## hydroxylated α-cristobalite SiO2(101) (single silanols, 4.9 OH/nm²), reaction O-H* + SiCl4 + pyridine → O-SiCl3* + pyridine·HCl (first ligand exchange), 1.63 nm² supercell
transition-state theory on HSE06-D3(BJ)//r²SCAN+rVV10 results
remark: r2SCAN+rVV10 missed its lab check on barriers
common logarithm of the rate coefficient in s⁻¹ for reaction from the adsorbed state at T = 100 °C: 3.2
common logarithm of the rate coefficient in s⁻¹ for reaction from the adsorbed state at T = 200 °C: 5.0
common logarithm of the rate coefficient in s⁻¹ for reaction from the adsorbed state at T = 300 °C: 6.1
common logarithm of the rate coefficient in s⁻¹ for reaction from the adsorbed state at T = 400 °C: 7.0